{"compound": "Pd₇Au₅ (100) surface", "space_group": "No. 12", "system": "slab thickness = 6.4 Å", "method": "EAM (force field)", "E_surf [J/m^2]": 1.27}
{"compound": "SrCuFeCoF₈", "space_group": "No. 35", "method": "r2SCAN", "remark": "doubtful: it includes the strain energy of another functional's geometry", "excess enthalpy over a mechanical mixture of Cmmm SrCuCo₂F₈ and Cmmm SrCuFe₂F₈ [meV atom⁻¹]": -1.593}
{"compound": "cubic BZO", "space_group": "No. 221", "system": "Cr(Zr), 1 in every 8 substituted", "method": "r2SCAN+rVV10", "substitutional energy [eV]": 5.58}
{"compound": "Ba₂Sc₂Au₂Te₅Se", "space_group": "No. 6", "method": "HSE06", "volumetric mass density [g/cc]": 6.738, "average distance from each atom to its closest neighbor [Å]": 2.909, "cell parameter a [Å]": 8.730, "cell length b [Å]": 4.323, "lattice parameter c [Å]": 10.01, "β angle of the conventional unit cell [deg]": 105.7}
{"compound": "Np₂Pt₂In (100) surface", "space_group": "No. 127", "system": "slab thickness = 3.8 Å", "method": "LDA", "remark": "not the ground state", "density of states within about 0.2 eV of the Fermi energy [states/eV per atom]": 3.932, "spin polarization P close to the Fermi level [%]": 84.30, "largest local spin magnetic moment μ_spin [μ_B]": 3.555}
{"compound": "Rh4CuAl3", "space_group": "R-3m", "method": "LDA (VWN)", "density of states within about 0.4 eV of the Fermi energy [states/eV per atom]": 0.380}
{"compound": "HfPt4S4Se6", "space_group": "C2/m", "system": "neutral Se vacancy (site 1 of 3), 30-atom cell", "method": "r2SCAN+D3(BJ)", "mean outward displacement of first-shell atoms from the defect site [Å]": -0.013, "largest displacement of a host atom [Å]": 0.196}
{"compound": "Ba3Ga2Si2", "space_group": "C2/m", "system": "In substituting for Si, 1 in 10", "method": "r2SCAN", "substitutional energy [eV]": 0.19}
{"compound": "BaSr₂Ca₄", "space_group": "No. 156", "system": "neutral V(Ba), 28-atom supercell", "method": "r2SCAN", "largest displacement of a host atom [Å]": 0.038}
{"compound": "Ag₆Al", "space_group": "No. 148", "system": "neutral Ag(Al), 28-atom supercell", "method": "HSE06", "density of states within about 0.4 eV of the Fermi energy [states/eV per atom]": 0.237}
{"compound": "Pt₅Ga₃", "space_group": "No. 55", "method": "r2SCAN", "E_f [eV per atom]": -0.59}
{"compound": "BeSiSb₂ (110) surface", "space_group": "No. 122", "system": "slab thickness = 8.2 Å", "method": "LAK", "ionization energy [eV]": 4.90}